compound, space group, expt., theory, calculated band gap Eg [eV]
monoclinic Ag2SbF8, C2/m, -, HSE06, 0.00
tetragonal Y4RuIr3, P4/mmm, -, r2SCAN, 0.00
triclinic Lu4Hf3O12, P-1, -, r2SCAN, 4.90
orthorhombic YPtGa4, Cmcm, -, r2SCAN, 0.00
monoclinic KIn2CrCl6, P21/c, -, HSE06, 2.33
orthorhombic Rb2Al2Si3S10, Fdd2, -, r2SCAN+rVV10, 3.69
MgPtTe, F-43m, -, HSE06, 0.00
monoclinic C7H7NO2S, P21/c, -, HSE06, 2.80
monoclinic K2ZnBr3Cl, P21/m, -, HSE06, 5.06
orthorhombic K2NaAlSb2, Ibam, -, HSE06, 1.64
Cs3Au2Br11, P21/c, -, r2SCAN+rVV10, 1.44
Tl2VBr4, Pbam, -, HSE06, 1.96
monoclinic Tl2SnCl2F4, C2/m, -, HSE06, 4.36
orthorhombic LaGeSb, Cmcm, -, r2SCAN+rVV10, 0.00
orthorhombic Na3Yb2(BO3)3, Amm2, -, HSE06, 4.00
cubic PtCuZnAl, F-43m, -, r2SCAN, 0.00
triclinic C22H34Al2N2, P-1, -, r2SCAN+rVV10, 2.65
trigonal Sr2ClF3, P-3m1, -, HSE06, 7.57
tetragonal InP (indium phosphide), P42/mnm, InP (phase not stated): band gap 1.35 eV (p-type layer), HSE06, 1.55
rhombohedral LiCdN, R3m, -, HSE06, 0.00
monoclinic InSnF7, P21/c, -, r2SCAN, 4.29
rhombohedral ordered FrI0.5Cl0.5, R-3m, -, HSE06, 4.61
TaV4Ru5, P4/mmm, -, r2SCAN, 0.00
Ba2Nb6O15(TeO3)2, C2/m, -, HSE06, 3.69